Calculated properties

According to DFT (r2SCAN), a (0 1 0)-oriented TaAl surface (space group No. 65) (slab thickness = 14.8 Å) (remark: doubtful: it includes the strain energy of another functional's geometry) has an E_surf of 2.14 J/m^2.

At the PET-OMat-S (machine-learned potential) level, a neutral Fe-on-Pd antisite in Fe4CoPdNi2 (space group No. 38) (32-site supercell, all Δμ = 0 relative to the elemental phases) shows a formation enthalpy of 0.33 eV.

According to DFT-PBEsol, a (0 0 1)-oriented tetragonal tin difluoride surface (slab thickness = 6.1 Å) has an E_vac − E_VBM of 5.62 eV.

According to DFT-PBEsol, the (111) surface of alpha′-Ag3In (space group Pm-3m) (9.6 Å film) has an E_surf of 0.83 J/m^2.

According to DFT-PBE, a (11-20)-oriented SrCuP surface (space group No. 194) (slab thickness = 4.1 Å) has an E_surf of 0.82 J/m^2.

According to DFT (r2SCAN), a neutral Se-on-S antisite (site 3 of 4) in Sn4S5TeSe2 (space group Cm) (24-atom cell) has a near-Fermi-level density of states (DOS, window half-width ≈ 0.4 eV) of 0.091 states/eV per atom.

At the PET-OMat-S (machine-learned potential) level, Pd2TeSe3 (space group No. 4) shows a bulk elastic modulus of 73 GPa.

According to PET-MAD-S 1.6 (machine-learned potential), the (010) surface of TaWC2 (space group C2/m) (6.2 Å film) has an E_surf of 2.84 J/m^2.

At the DFT-PBEsol level, YSc (space group P-6m2) shows an atomic volume of 27.3 Å³ per atom.

At the DFT-PBEsol level, InGaAlAs3 (space group No. 44) (remark: without LO-TO splitting) shows a highest phonon wavenumber at q = 0 (without LO–TO splitting) of 359 1/cm.

At the DFT-PBE level, a (1 0 0)-oriented PtPdSi2 surface (space group No. 31) (slab thickness = 5.3 Å) shows a WF of 4.69 eV.

At the PET-OMat-S (machine-learned potential) level, a (1 0 0)-oriented Mg3RuC4 surface (space group No. 71) (slab thickness = 3.4 Å) shows an E_surf of 0.96 J/m^2.

At the HSE06@PBE level, a (1 0 0)-oriented CsRbO2 surface (space group No. 44) (slab thickness = 8.4 Å) shows an E_vac − E_VBM of 3.21 eV.

According to rev-vdW-DF2, Al substituting for Mg in MgZnCl4 (space group P-4m2) (1 in 4) (remark: doubtful) has a ΔE_sub of 3.21 eV.

At the PET-OMAD-S+D3(BJ) (machine-learned potential) level, InAlPAs (space group Pmm2) shows a bulk elastic modulus of 72 GPa.

According to DFT (LDA), WMo2 (space group No. 69) has a near-Fermi-level density of states (DOS, window half-width ≈ 0.2 eV) of 0.571 states/eV per atom and a ⟨vF⟩ of 7.536 10⁵ m/s.

At the HSE06@PBE level, a (1 0 0)-oriented zinc tin trioxide surface (space group No. 12) (slab thickness = 19.0 Å) shows a computed electronic band gap of 2.29 eV. In experiments on ZnSnO3 (phase not stated), the band gap is 3.5 eV (1e+20 carriers per cm³).

According to HSE06@PBE, monoclinic disodium carbonate has a computed electronic band gap of 5.67 eV.

At the DFT-PBE level, a (10-10)-oriented ZrTi2N3 surface (space group No. 164) (slab thickness = 10.7 Å) shows a WF of 3.98 eV.

According to HSE06@PBE, a (0 1 0)-oriented NaLiAl2O4 surface (space group No. 12) (slab thickness = 7.1 Å) has an electron affinity χ of 1.83 eV.

At the DFT-PBEsol level, TiPdSi2 (space group No. 11) shows a ΔEf of -0.56 eV per atom.

According to DFT-PBE, the (11-20) surface of NiCuIn (space group P3m1) (4.2 Å film) has a near-Fermi-level density of states (DOS, window half-width ≈ 0.2 eV) of 0.595 states/eV per atom.

At the DFT (LDA) level, the (010) surface of In3GaSb4 (space group Cm) (9.3 Å film) shows an E_vac − E_VBM of 4.74 eV.

According to PBEsol+D3(BJ), a two-dimensional (2D) nanosheet of diantimony tritelluride (space group No. 62) (layer number N = 1) has an E_vac − E_VBM of 4.83 eV.

At the DFT-PBEsol level, a Bi substitutional on Sn in a sheet of SnSb2Te4 (+1% in-plane biaxial strain, 1 in 4 substituted) shows a unit-cell parameter a of 4.322 Å, an out-of-plane distance between the outermost atoms of 10.91 Å, a mean distance between the dopant and its 6 nearest neighbours of 3.144 Å and a ΔA_atom/A_atom of 0.000 %.

At the r2SCAN+rVV10 level, TiRuV4W2O20 (space group No. 6) shows an atomic volume of 15.0 Å³ per atom.

According to PBE+D2, Sb substituting for Se (site 3 of 3) in Nb2Mo2S5Se3 (space group P3m1) (16.7% Sb) has a near-Fermi-level density of states (DOS, window half-width ≈ 0.4 eV) of 0.366 states/eV per atom.

At the DFT (LDA) level, a (0 0 1)-oriented KSbSe2 surface (space group No. 13) (slab thickness = 6.3 Å) shows an electron affinity χ of 4.09 eV.

According to hybrid DFT (HSE06), a (11-20)-oriented diindium trisulfide surface (space group No. 148) (slab thickness = 12.9 Å) has an E_vac − E_VBM of 7.25 eV.

According to PET-OMat-S (machine-learned potential), a neutral vacant S site (site 1 of 4) in 8H-zinc monosulfide (48-atom simulation cell, S-rich chemical potentials) has a formation enthalpy of 3.59 eV.

According to DFT-PBE, Ca2WN2 (space group No. 12) has a minimum distance between any two atoms of 1.884 Å.

At the SevenNet-l3i5 (machine-learned potential) level, the (111) surface of δ-TiH2 (space group Fm-3m) (7.7 Å film) shows an E_surf of 0.82 J/m^2.